{"compound": "bare Cu(111)", "system": "reaction SiH2I2 → SiH2I* + I*, 0.88 nm² cell", "method": "optB88-vdW//r2SCAN+rVV10", "remark": "not checked against measurements", "reaction energy before product desorption, relative to the separated reactants [eV]": -1.99}
{"compound": "neutral Pd atom interacting with a neutral Lu atom in vacuum", "system": "pair energy minus the sum of the isolated-atom energies, lowest state found", "method": "scalar-relativistic CCSD(T)", "remark": "not checked against measurements", "pair interaction energy at an interatomic distance of 1.4 Å [eV]": 29.87, "pair interaction energy at an interatomic distance of 1.5 Å [eV]": 17.13, "pair interaction energy at an interatomic distance of 1.6 Å [eV]": 9.056, "pair interaction energy at an interatomic distance of 1.8 Å [eV]": 0.823, "pair interaction energy at an interatomic distance of 2 Å [eV]": -2.261, "pair interaction energy at an interatomic distance of 2.2 Å [eV]": -3.227}
{"compound": "monoclinic (P21/c) Hf0.5Zr0.5O2 with Si on 6.25% of the cation sites", "system": "stress-free, one quasi-random Hf15Zr15Si2O64 cell", "method": "r2SCAN+rVV10", "direction-averaged clamped-strain static permittivity": 17.9, "smallest principal component of the clamped static dielectric tensor": 15.3, "second-largest principal static permittivity at constant strain": 18.2, "largest principal static dielectric constant at fixed strain": 20.3}
{"compound": "indium-doped wurtzite AlN (33.3% of cation sites)", "system": "(0001) thin film under +2% biaxial strain, one quasirandom Al₃₂In₁₆N₄₈ supercell", "method": "DFT-LDA", "remark": "the same calculation in r2SCAN+rVV10 missed its lab check", "ε∞,⊥": 5.44, "high-frequency dielectric constant parallel to the c axis": 5.64}